First-principles data

Compound	Space group	Method	Volume [Å³/atom]
ordered Ge0.875Sn0.125	Amm2, no. 38	GFN1-xTB (tight binding)	25.2